First-principles data

Within HSE06 + one-dimensional multiphonon theory, a defect pair of N incorporated on the O sublattice and a Zn antisite on the Ga site in IGZO (InGaZnO4) (space group P2/m) (with its cations ordered, on the O site with 2 Ga + 2 Zn neighbours at a mean 1.99 Å, net spin 2 μB at charge +2 and 1 μB at charge +1, in a metastable form at charge +2) (remark: one charge is never the lowest (negative U); other routes probably dominate; such values missed their lab check badly, and real capture can be far faster) is found to have a hole capture cross section by direct multiphonon emission at 150 K for the defect in charge state +1 of 1.7e-20 cm², a hole capture cross section by direct multiphonon emission at 450 K for the defect in charge state +1 of 3.4e-19 cm², a direct multiphonon hole capture coefficient at room temperature for the defect in charge state +1 of 1.1e-12 cm³/s and an activation energy of the hole capture cross section near 300 K for charge state +1 of 0.06 eV.